Simulation summary

compound	case	functional	remark	result
amorphous Al₂O₃ surface with an OH density of 7.2 nm⁻²	reaction CHO2* + H* → H2 + CO2* at a full inhibitor layer of HCOOH (bound by HCOOH + OH* → CHO2* + H2O; 4.5 per nm²), lateral cell area: 1.11 nm²	rev-vdW-DF2//r2SCAN+rVV10	r2SCAN+rVV10 missed its lab check on layers' densities and losses; a product that is written as adsorbed lies loose; one patch of a glass that a learned potential made; other bonds change too; the gaseous product is hardly bound there; the initial surface has a lower form; the slab has a lower form	reaction energy to the adsorbed products 0.88 eV
densified amorphous SiO2	reaction Si-O + H2O → Si-OH + H-O of one molecule with one Si-O bond, at one 1.65 Å bond picked for a low transition state, with the attacked Si bonded to 4 O, and the leaving O to 2 Si at an angle of 123° to the bond	PBE0-D3(BJ) on r2SCAN+rVV10 geometries	the same calculation in r2SCAN+rVV10 missed its lab check on reaction energies; the glass is a bond-switching model	reaction energy ΔE referenced to the isolated molecule and the bare glass, negative if favorable -0.86 eV
H transfer from CH₃OH* to Me-amd* to form HMe-amd* and CH₃O* on Rh(111)	HMe-amd: N,N'-dimethylacetamidine, Me-amd: N,N'-dimethylacetamidinate	optB88-vdW//rev-vdW-DF2	not checked against measurements	reaction energy relative to isolated adsorbed species, without coadsorbate interactions -0.08 eV
elementary step AlH₃Br* + ScBr₂* → AlH₂Br* + ScHBr₂* on Al/Sc-terminated Al₃Sc(111)	-	RPBE//rev-vdW-DF2	this method puts whole depositions too far uphill	reaction energy relative to isolated adsorbed species, without coadsorbate interactions -0.26 eV
Cl atom transfer from adsorbed MoO₂Cl to the Si-terminated (112) surface of tetragonal MoSi₂, leaving MoO₂*	-	RPBE//rev-vdW-DF2	this method puts whole depositions too far uphill; the surface itself rearranges	reaction energy relative to isolated adsorbed species, without coadsorbate interactions -0.44 eV
dimer-reconstructed clean (100) surface of germanium, p(2×2) with buckled dimers	etch step (*Ge)2(*GeBr)GeBr → the surface without it + GeBr2(g) (GeBr2 leaving, with its neighbour's Br; once the site has reacted with 1 Br2), lateral cell area of 1.28 nm²	rev-vdW-DF2//r2SCAN+rVV10	r2SCAN+rVV10 missed its lab check on desorption; for the first to leave a perfect terrace	net reaction energy after product desorption 3.08 eV
dissociation of adsorbed SiHI₂ into adsorbed SiI₂ and H on the Co/Si-terminated CoSi(100) surface	-	rev-vdW-DF2	not checked against measurements	reaction energy relative to isolated adsorbed species, without coadsorbate interactions -0.05 eV
the reaction CH2CHCHCH2* → CH2CHCCH2* + H* on Ru(10-15)	-	RPBE//rev-vdW-DF2	not checked against measurements	reaction energy relative to isolated adsorbed species, without coadsorbate interactions 0.54 eV
SiN(a) → N(a) + Si(a) on the NbSi₂(101̄2) surface terminated by Si	-	RPBE//rev-vdW-DF2	not checked against measurements; the surface itself rearranges	reaction energy relative to isolated adsorbed species, without coadsorbate interactions 0.34 eV
Si(100) 2×1 with both atoms of every dimer bearing one H	etch step H(g) → H (on the site's own Si), with the surface's Ge-Si parted (the first reaction of H• near the Si-Si dimer bond of (*Ge)2(*SiH)SiH; Ge in place of two of the site's Si neighbours), lateral cell area of 1.18 nm²	HSE06-D3(BJ)//r2SCAN+rVV10	not checked against measurements	product energy with respect to the separated reactants -1.07 eV
CCCCC* → CCCC* + C* on the Si-terminated (011) surface of MnP-type RhSi (b < a < c)	-	optB88-vdW//rev-vdW-DF2	not checked against measurements	reaction energy relative to isolated adsorbed species, without coadsorbate interactions 0.79 eV
loss of one H atom from adsorbed CH₃CH₂CH₂CH₂ to the Ir(111) surface, leaving CH₃CH₂CHCH₂* and H*	-	r2SCAN+rVV10//rev-vdW-DF2	not checked against measurements	reaction energy relative to isolated adsorbed species, without coadsorbate interactions -0.30 eV
splitting of surface-bound SiClN(C(CH₃)(NCH(CH₃)₂))(CH(CH₃)₂) into surface-bound SiCl and N,N'-diisopropylacetamidinate fragments on the Si-terminated (111) face of CoSi₂	iPr-amd: N,N'-diisopropylacetamidinate	RPBE//rev-vdW-DF2	not checked against measurements	reaction energy relative to isolated adsorbed species, without coadsorbate interactions 0.16 eV
bare TiN(100)	reaction [C4H9O3P]H* + MoO2Cl2 → [C4H9O3P]MoO2Cl* + HCl at a full inhibitor layer of butylphosphonic acid (bound by BuPO3H2 → PC4H10O3* + ½ H2; 5.6 per nm²), less one molecule per cell,, 1.78 nm² cell	optB88-vdW//r2SCAN+rVV10	not checked against measurements	reaction energy to the adsorbed products, relative to the separated reactants -0.35 eV; E(separated products) − E(separated reactants) -0.30 eV
dissociation of adsorbed CHC into adsorbed C2 and H on the Al/Rh-terminated RhAl(110) surface	-	optB88-vdW//rev-vdW-DF2	not checked against measurements	reaction energy relative to isolated adsorbed species, without coadsorbate interactions 0.21 eV
elementary step CHCHC* → C₂H₂* + C* on the Mo/N termination of β-Mo₂N(001)	-	rev-vdW-DF2	not checked against measurements	reaction energy relative to isolated adsorbed species, without coadsorbate interactions -1.06 eV
amorphous WO₃ with an OH density of 4.1 nm⁻², as a model of native W oxide	reaction [C2H3O2]* + MoO2Cl2 → Cl* + [C2H3O2]MoO2Cl at a full inhibitor layer of acetic acid (bound by AcOH + OH* → C2H3O2* + H2O; 3.4 per nm²), less one molecule per cell,, lateral cell area: 1.46 nm²	ωB97M-V//r2SCAN+rVV10	not checked against measurements; one patch of a glass that a learned potential made	reaction energy to the adsorbed products, relative to the separated reactants -0.82 eV; E(separated products) − E(separated reactants) 0.02 eV
reaction MoCp(CO)2(NO)* → Mo(CO)2(NO)* + (Cp)* on Mo(111)	-	RPBE//rev-vdW-DF2	this method puts whole depositions too far uphill	reaction energy relative to isolated adsorbed species, without coadsorbate interactions -0.38 eV
dissociation of adsorbed IrI₂ into adsorbed IrI and I on the Al/Ir-terminated IrAl(110) surface	-	rev-vdW-DF2	this method puts whole depositions too far uphill	reaction energy relative to isolated adsorbed species, without coadsorbate interactions 0.45 eV
hydrogenated amorphous silicon carbonitride (SiCN:H) with 39% H (modelled as Si36N22C28H54)	reaction Si-C + HBr → Si-Br + H-C of one molecule with one Si-C bond, at one 1.89 Å bond picked for a low transition state, with the attacked Si bonded to 1 H, 2 N and 1 C, and the leaving C to 1 H and 3 Si at angles of 99°, 112° and 124° to the bond	r2SCAN+rVV10	this method missed its lab check on reaction energies; the glass is a bond-switching model	reaction energy ΔE referenced to the isolated molecule and the bare glass, negative if favorable -0.78 eV
the reaction W(C2H5)F2* → W(C2H5)F* + F* on W(110)	-	RPBE//rev-vdW-DF2	this method puts whole depositions too far uphill	reaction energy relative to isolated adsorbed species, without coadsorbate interactions -0.07 eV
CH₂N* → CH₂* + N* on the Al-terminated RuAl(100) surface	-	rev-vdW-DF2	not checked against measurements	reaction energy relative to isolated adsorbed species, without coadsorbate interactions 0.17 eV
H-free amorphous silicon oxycarbide with 9 at.% C (Si₄₂C₁₀O₆₄ model)	reaction Si-O + HCl → Si-Cl + H-O of one molecule with one Si-O bond, scission of a representative 1.67 Å bond, with 3 O and 1 C around the attacked silicon and 2 Si subtending 131° at the leaving oxygen	r2SCAN+rVV10	this method missed its lab check on reaction energies; the glass is a bond-switching model	reaction energy ΔE referenced to the isolated molecule and the bare glass, negative if favorable 0.45 eV
reaction Ti(CH3NCH2)* → Ti* + CH3NCH2* on Si-terminated C49-TiSi2(021) (axes a < c < b)	-	optB88-vdW//rev-vdW-DF2	this method puts whole depositions too far uphill	reaction energy relative to isolated adsorbed species, without coadsorbate interactions 0.44 eV